Calculated properties

wurtzite-structure AlN with 8.33% of its cation sites occupied by Sc, fully relaxed Al44Sc4N48 supercell, one special quasi-random structure | DFT (r2SCAN) | piezoelectrically stiffened longitudinal sound velocity along the c axis: 10.49 km s⁻¹
(In, Gd)-codoped w-AlN with In on 16.7% and Gd on 16.7% of cation sites, fully relaxed Al32In8Gd8N48 supercell, one special quasi-random structure | DFT (LDA) | piezoelectrically stiffened longitudinal sound velocity along the c axis: 7.50 km s⁻¹
(Mg, Si)-codoped w-AlN with Mg on 12.5% and Si on 12.5% of cation sites, fully relaxed Al36Mg6Si6N48 supercell, one special quasi-random structure | DFT (r2SCAN) | piezoelectrically stiffened longitudinal sound velocity along the c axis: 10.81 km s⁻¹
(Ca, Zr)-codoped w-AlN with Ca on 8.33% and Zr on 8.33% of cation sites, (0001) film, biaxial strain ε = 0%, one quasi-random cation arrangement in an Al40Ca4Zr4N48 cell | DFT-PBEsol (remark: not checked against measurements) | piezoelectrically stiffened longitudinal sound velocity along the c axis: 9.19 km s⁻¹
(Li, In)-codoped w-ZnO with Li on 4.17% and In on 4.17% of cation sites, fully relaxed Zn44Li2In2O48 supercell, one special quasi-random structure | DFT (LDA) (remark: not checked against measurements) | piezoelectrically stiffened longitudinal sound velocity along the c axis: 6.37 km s⁻¹
wurtzite Zn0.67Mg0.33O with 2.08% uncompensated vacancies on the oxygen sublattice, fully relaxed Zn32Mg16O47 supercell, one special quasi-random structure | DFT (r2SCAN) (remark: not checked against measurements) | piezoelectrically stiffened longitudinal sound velocity along the c axis: 6.69 km s⁻¹
(Zn, Zr)-codoped w-AlN with Zn on 8.33% and Zr on 8.33% of cation sites, fully relaxed Al40Zn4Zr4N48 supercell, one special quasi-random structure | DFT (LDA) | piezoelectrically stiffened longitudinal sound velocity along the c axis: 9.45 km s⁻¹
(Mg, Si)-codoped w-GaN with Mg on 16.7% and Si on 16.7% of cation sites, fully relaxed Ga32Mg8Si8N48 supercell, one special quasi-random structure | DFT (r2SCAN) (remark: not checked against measurements) | piezoelectrically stiffened longitudinal sound velocity along the c axis: 8.41 km s⁻¹
wurtzite-structure AlN with 33.3% of its cation sites occupied by Y, (0001) film, biaxial strain ε = -1%, one quasi-random cation arrangement in an Al32Y16N48 cell | DFT (LDA) (remark: not checked against measurements) | piezoelectrically stiffened longitudinal sound velocity along the c axis: 7.95 km s⁻¹
(Mg, Ta)-codoped w-GaN with Mg on 33.3% and Ta on 16.7% of cation sites, fully relaxed Ga24Mg16Ta8N48 supercell, one special quasi-random structure | r²SCAN+rVV10 (remark: not checked against measurements) | piezoelectrically stiffened longitudinal sound velocity along the c axis: 6.22 km s⁻¹
(Ga, Y)-codoped w-AlN with Ga on 12.5% and Y on 12.5% of cation sites, fully relaxed Al36Ga6Y6N48 supercell, one special quasi-random structure | DFT-PBEsol | piezoelectrically stiffened longitudinal sound velocity along the c axis: 8.87 km s⁻¹
wurtzite-structure AlN with 33.3% of its cation sites occupied by Gd, fully relaxed Al32Gd16N48 supercell, one special quasi-random structure | hybrid DFT (HSE06) | piezoelectrically stiffened longitudinal sound velocity along the c axis: 6.91 km s⁻¹